First-principles data

compound  case  functional  remark  result
second transition state in the aqueous cleavage of the Si-O bond of Si(OH)3-OH by HF  no further explicit waters, etchant at 1 mol/L, associative path; at this point: Si-O breaks  ωB97M-V/SMD//B3LYP-D4  -  Si(central)–O(leaving) Wiberg index 0.23; IAO charge on the central Si atom 1.96 e; IAO atomic charge on the departing O atom -0.71 e
first transition state in the aqueous cleavage of the Si-O bond of Si(CH3)(OH)2-OSiH3 (a cluster model of a low-k organosilicate) by F⁻  3 further explicit waters, etchant at 1 mol/L, associative path; at this point: Si-F forms  ωB97M-V/SMD//B3LYP-D4  -  Si(central)–O(leaving) Wiberg index 0.60; IAO charge on the central Si atom 1.81 e; IAO atomic charge on the departing O atom -1.02 e; Si-F Wiberg bond order (forming bond) 0.18
the first transition state in the aqueous cleavage of the Si-O bond of Si(OH)2-O in the ring Si(OH)2O(Si(OH)2O)3 (a cluster model of SiO2) by HF  3 further explicit waters, etchant at 1 mol/L, associative path; at this point: Si-F forms and H transfer  ωB97M-V/SMD//B3LYP-D4  -  Si(central)–O(leaving) Wiberg index 0.70; IAO charge on the central Si atom 1.93 e; IAO atomic charge on the departing O atom -1.02 e; Si-F Wiberg bond order (forming bond) 0.22
the intermediate in the aqueous cleavage of the Si-O bond of Si(OH)3-OSi(OH)3 (a cluster model of SiO2) by water (helped by F⁻)  3 further explicit waters, etchant at 1 mol/L, associative path; at this point: adduct  ωB97M-V/SMD//B3LYP-D4  -  Si(central)–O(leaving) Wiberg index 0.64; IAO charge on the central Si atom 1.86 e; IAO atomic charge on the departing O atom -1.03 e
fourth transition state in the aqueous cleavage of the Si-O bond of SiF3-OSi(OSiH3)3 (a cluster model of SiO2) by F⁻  3 further explicit waters, etchant at 1 mol/L, associative path; at this point: Si-O breaks  ωB97M-V/SMD//B3LYP-D4  -  Si(central)–O(leaving) Wiberg index 0.06; IAO charge on the central Si atom 2.03 e; IAO atomic charge on the departing O atom -0.90 e
the first transition state in the aqueous cleavage of the Si-O bond of SiF3-OSi(OH)3 (a cluster model of SiO2) by acid hydrolysis with H3O⁺  3 further explicit waters, etchant at 1 mol/L, associative path; at this point: Si-O forms  ωB97M-V/SMD//B3LYP-D4  -  Si(central)–O(leaving) Wiberg index 0.73; IAO charge on the central Si atom 2.09 e; IAO atomic charge on the departing O atom -1.02 e; Si-O Wiberg bond order (forming bond) 0.22
third transition state in the aqueous cleavage of the Si-O bond of SiF3-OSi(NH2)3 (a cluster model of silicon oxynitride) by HF with H3O⁺  3 further explicit waters, etchant at 1 mol/L, its parts already together, associative path; at this point: H transfer  ωB97M-V/SMD//B3LYP-D4  -  Si(central)–O(leaving) Wiberg index 0.48; IAO charge on the central Si atom 1.97 e; IAO atomic charge on the departing O atom -0.99 e
fourth transition state in the aqueous cleavage of the Si-O bond of Si(NH2)2(OH)-OSiH3 (a cluster model of silicon oxynitride) by HF with H3O⁺  3 further explicit waters, etchant at 1 mol/L, its parts already together, associative path; at this point: 2 H transfers  ωB97M-V/SMD//B3LYP-D4  -  Si(central)–O(leaving) Wiberg index 0.55; IAO charge on the central Si atom 1.83 e; IAO atomic charge on the departing O atom -1.00 e
the third transition state in the aqueous cleavage of the Si-O bond of SiF3-OB(OH)3⁻ (a cluster model of borosilicate glass) by acid hydrolysis with H3O⁺  3 further explicit waters, etchant at 1 mol/L, associative path; at this point: H transfer  ωB97M-V/SMD//B3LYP-D4  -  Si(central)–O(leaving) Wiberg index 0.62; IAO charge on the central Si atom 2.01 e; IAO atomic charge on the departing O atom -0.82 e
second intermediate in the aqueous cleavage of the Si-O bond of SiF2-O in the ring SiF2O(SiH2O)4 (a cluster model of SiO2) by HF with H3O⁺  3 further explicit waters, etchant at 1 mol/L, its parts already together, associative path; at this point: adduct  ωB97M-V/SMD//B3LYP-D4  -  Si(central)–O(leaving) Wiberg index 0.40; IAO charge on the central Si atom 2.03 e; IAO atomic charge on the departing O atom -0.86 e
second intermediate in the aqueous cleavage of the Si-O bond of Si(OSi(OH)3)2(OH)-OSi(OH)3 (a cluster model of SiO2) by OH⁻  3 further explicit waters, etchant at 1 mol/L, associative path; at this point: adduct  ωB97M-V/SMD//B3LYP-D4  -  Si(central)–O(leaving) Wiberg index 0.61; IAO charge on the central Si atom 1.87 e; IAO atomic charge on the departing O atom -1.01 e
first transition state in the aqueous cleavage of the Si-O bond of Si(CH3)(OH)2-OSiH3 (a cluster model of a low-k organosilicate) by HF2⁻  3 further explicit waters, etchant at 1 mol/L, associative path; at this point: Si-F forms and H transfer  ωB97M-V/SMD//B3LYP-D4  -  Si(central)–O(leaving) Wiberg index 0.61; IAO charge on the central Si atom 1.80 e; IAO atomic charge on the departing O atom -1.04 e; Si-F Wiberg bond order (forming bond) 0.23
second transition state in the aqueous cleavage of the Si-O bond of Si(CH3)(OH)2-OH (a cluster model of a low-k organosilicate) by HF2⁻  3 further explicit waters, etchant at 1 mol/L, associative path; at this point: 2 H transfers  ωB97M-V/SMD//B3LYP-D4  -  Si(central)–O(leaving) Wiberg index 0.67; IAO charge on the central Si atom 1.82 e; IAO atomic charge on the departing O atom -0.89 e
the first transition state in the aqueous cleavage of the Si-O bond of Si(OH)-O at a corner of the cube Si8O12, whose other corners bear H (a cluster model of SiO2) by HF with H3O⁺  3 further explicit waters, etchant at 1 mol/L, its parts already together, associative path; at this point: Si-F forms and H transfer  ωB97M-V/SMD//B3LYP-D4  -  Si(central)–O(leaving) Wiberg index 0.65; IAO charge on the central Si atom 1.94 e; IAO atomic charge on the departing O atom -1.02 e; Si-F Wiberg bond order (forming bond) 0.20
the first transition state in the aqueous cleavage of the Si-O bond of Si(C(CH3)3)(OH)2-OSiH3 (a cluster model of a low-k film or a silane's monolayer) by OH⁻  3 further explicit waters, etchant at 1 mol/L, associative path; at this point: Si-O forms  ωB97M-V/SMD//B3LYP-D4  -  Si(central)–O(leaving) Wiberg index 0.62; IAO charge on the central Si atom 1.74 e; IAO atomic charge on the departing O atom -1.03 e; Si-O Wiberg bond order (forming bond) 0.24
second transition state in the aqueous cleavage of the Si-O bond of Si(OH)3-OSi(OH)3 (a cluster model of SiO2) by acid hydrolysis with H3O⁺  2 further explicit waters, etchant at 1 mol/L, associative path; at this point: Si-O breaks and H transfer  ωB97M-V/SMD//B3LYP-D4  -  Si(central)–O(leaving) Wiberg index 0.23; IAO charge on the central Si atom 1.92 e; IAO atomic charge on the departing O atom -0.87 e
third transition state in the aqueous cleavage of the Si-O bond of SiF3-OSi(OH)3 (a cluster model of SiO2) by water (helped by NH3)  3 further explicit waters, etchant at 1 mol/L, associative path; at this point: Si-O forms  ωB97M-V/SMD//B3LYP-D4  -  Si(central)–O(leaving) Wiberg index 0.62; IAO charge on the central Si atom 1.99 e; IAO atomic charge on the departing O atom -1.04 e; Si-O Wiberg bond order (forming bond) 0.06
first transition state for Si-O bond breaking in aqueous etching of SiO2 (cluster model Si(OSiH3)2F-OSiH3, H2O attack assisted by H3PO4)  3 further explicit waters, etchant at 1 mol/L, associative path; at this point: Si-O forms  ωB97M-V/SMD//B3LYP-D4  -  Si(central)–O(leaving) Wiberg index 0.69; IAO charge on the central Si atom 1.94 e; IAO atomic charge on the departing O atom -0.99 e; Si-O Wiberg bond order (forming bond) 0.22
first TS of Si-O cleavage (SiO2 cluster model Si(OSiH3)2(OH)-OH, etchant HF with H3O⁺, aqueous)  3 further explicit waters, etchant at 1 mol/L, its parts already together, associative path; at this point: Si-F forms and H transfer  ωB97M-V/SMD//B3LYP-D4  -  Si(central)–O(leaving) Wiberg index 0.71; IAO charge on the central Si atom 1.92 e; IAO atomic charge on the departing O atom -0.87 e; Si-F Wiberg bond order (forming bond) 0.19
1st TS for Si-O cleavage with OH⁻(aq) as the etching species and the SiF3-OSi(OH)3 cluster standing in for SiO2  3 further explicit waters, etchant at 1 mol/L, associative path; at this point: Si-O forms and H transfer  ωB97M-V/SMD//B3LYP-D4  the vibrations don't confirm a saddle  Si(central)–O(leaving) Wiberg index 0.80; IAO charge on the central Si atom 2.08 e; IAO atomic charge on the departing O atom -1.02 e; Si-O Wiberg bond order (forming bond) 0.19
transition state in the aqueous cleavage of the Si-O bond of Si(OSiH3)2(OH)-OSiH3 (a cluster model of SiO2) by HCl  3 further explicit waters, etchant at 1 mol/L, its parts already together, direct path with no adduct; at this point: Si-Cl forms, Si-O breaks and 2 H transfers  ωB97M-V/SMD//B3LYP-D4  -  Si(central)–O(leaving) Wiberg index 0.19; IAO charge on the central Si atom 1.76 e; IAO atomic charge on the departing O atom -0.87 e; Si-Cl Wiberg bond order (forming bond) 0.69
the second intermediate in the aqueous cleavage of the Si-O bond of SiH2(SiH3)-OH (a cluster model of silicon) by HF  3 further explicit waters, etchant at 1 mol/L, associative path; at this point: adduct  ωB97M-V/SMD//B3LYP-D4  -  Si(central)–O(leaving) Wiberg index 0.24; IAO charge on the central Si atom 0.90 e; IAO atomic charge on the departing O atom -0.75 e; Wiberg bond index (WBI) for the new Si-F bond 0.50
the second intermediate in the aqueous cleavage of the Si-O bond of Si(OSiH3)(OH)2-OSiH3 (a cluster model of SiO2) by HF with acetic acid  3 further explicit waters, etchant at 1 mol/L, its parts already together, associative path; at this point: adduct  ωB97M-V/SMD//B3LYP-D4  -  Si(central)–O(leaving) Wiberg index 0.40; IAO charge on the central Si atom 1.92 e; IAO atomic charge on the departing O atom -0.86 e; Wiberg bond index (WBI) for the new Si-F bond 0.52
second transition state in the aqueous cleavage of the Si-O bond of Si(CH(CH3)2)(OH)2-OSiH3 (a cluster model of a low-k film or a silane's monolayer) by HF2⁻  3 further explicit waters, etchant at 1 mol/L, associative path; at this point: Si-O breaks and H transfer  ωB97M-V/SMD//B3LYP-D4  -  Si(central)–O(leaving) Wiberg index 0.38; IAO charge on the central Si atom 1.80 e; IAO atomic charge on the departing O atom -0.91 e
first activated complex in the rupture of the Si-O bond of the SiO2 model cluster Si(OSiH3)2(OH)-OSiH3 by H2O in aqueous medium  3 further explicit waters, in pure water, associative path; at this point: Si-O forms  ωB97M-V/SMD//B3LYP-D4  -  Si(central)–O(leaving) Wiberg index 0.61; IAO charge on the central Si atom 1.88 e; IAO atomic charge on the departing O atom -1.02 e; Si-O Wiberg bond order (forming bond) 0.23
second transition state (TS2) in the mechanism by which HF cleaves the Si–O bond of Si(OH)3-OSi(OSiH3)3 (a cluster representing SiO2) in water  3 further explicit waters, etchant at 1 mol/L, associative path; at this point: H transfer  ωB97M-V/SMD//B3LYP-D4  -  Si(central)–O(leaving) Wiberg index 0.64; IAO charge on the central Si atom 1.91 e; IAO atomic charge on the departing O atom -1.01 e
second intermediate in the aqueous cleavage of the Si-O bond of Si(OSiH3)2Cl-OSiH3 (a cluster model of SiO2) by HF with H3O⁺  3 further explicit waters, etchant at 1 mol/L, its parts already together, associative path; at this point: adduct  ωB97M-V/SMD//B3LYP-D4  -  Si(central)–O(leaving) Wiberg index 0.43; IAO charge on the central Si atom 1.82 e; IAO atomic charge on the departing O atom -0.84 e; Wiberg bond index (WBI) for the new Si-F bond 0.62
second intermediate in the aqueous cleavage of the Si-O bond of Si(OSiH3)2F-OSiH3 (a cluster model of SiO2) by HF with H3PO4  3 further explicit waters, etchant at 1 mol/L, its parts already together, associative path; at this point: adduct  ωB97M-V/SMD//B3LYP-D4  -  Si(central)–O(leaving) Wiberg index 0.40; IAO charge on the central Si atom 1.97 e; IAO atomic charge on the departing O atom -0.85 e
fourth transition state in the aqueous cleavage of the Si-O bond of SiF3-OSi(OH)3 (a cluster model of SiO2) by water (helped by NH3)  3 further explicit waters, etchant at 1 mol/L, associative path; at this point: 3 H transfers  ωB97M-V/SMD//B3LYP-D4  -  Si(central)–O(leaving) Wiberg index 0.47; IAO charge on the central Si atom 1.92 e; IAO atomic charge on the departing O atom -1.00 e
third transition state in the aqueous cleavage of the Si-O bond of Si(OPO(OH)2)(OSiH3)2-OSiH3 (a cluster model of SiO2) by acid hydrolysis with H3O⁺  3 further explicit waters, etchant at 1 mol/L, associative path; at this point: Si-O breaks and H transfer  ωB97M-V/SMD//B3LYP-D4  -  Si(central)–O(leaving) Wiberg index 0.30; IAO charge on the central Si atom 1.90 e; IAO atomic charge on the departing O atom -0.83 e
second intermediate in the aqueous cleavage of the Si-O bond of Si(OH)F2-OSiH3 (a cluster model of SiO2) by F⁻ with NH4⁺  3 further explicit waters, etchant at 1 mol/L, its parts already together, associative path; at this point: adduct  ωB97M-V/SMD//B3LYP-D4  -  Si(central)–O(leaving) Wiberg index 0.54; IAO charge on the central Si atom 1.93 e; IAO atomic charge on the departing O atom -1.01 e
the first transition state in the aqueous cleavage of the Si-O bond of Si(OH)3-OH by H2PO4⁻  3 further explicit waters, etchant at 1 mol/L, associative path; at this point: Si-O forms and H transfer  ωB97M-V/SMD//B3LYP-D4  -  Si(central)–O(leaving) Wiberg index 0.56; IAO charge on the central Si atom 1.88 e; IAO atomic charge on the departing O atom -0.79 e; Si-O Wiberg bond order (forming bond) 0.43